{"formula": "Ti2SbP", "sg": "P63/mmc", "xc": "r2SCAN", "modulus of rigidity [GPa]": 77, "E [GPa]": 190}